Calculated properties

## Cs2NaAcI6 (space group C2/m, No. 12)
r²SCAN+rVV10 results
magnetic moment per atom: 0.00 μB/atom

## titanium(IV) nitride (Ti3N4) (space group P6_3/m, No. 176)
PBE results
magnetic moment per atom: 0.00 μB/atom